DFT results

hybrid DFT (HSE06) gives Cu2GaTe3 [Cc] a theoretical band gap E<sub>g</sub> of 0.0 eV.